Simulation summary

1. rhombohedral TaLaSr2Se6 (No. 148), on the lattice of Ba2LaTaSe6: DFT (PBEsol) (remark: without LO-TO splitting) top optical phonon 233 cm-1
2. orthorhombic ZnY (No. 63), on the lattice of YAl: PET-OMat-S (machine-learned potential) (remark: without LO-TO splitting) top optical phonon 166 cm-1
3. cubic AlPt3 (No. 221), -2.4% biaxial strain in the (001) plane: HSE06 hybrid DFT (remark: without LO-TO splitting) top optical phonon 238 cm-1
4. cubic NbAlSr2O6 (No. 225), +1.6% uniaxial strain along [110], other dimensions held: r2SCAN meta-GGA (remark: without LO-TO splitting) top optical phonon 831 cm-1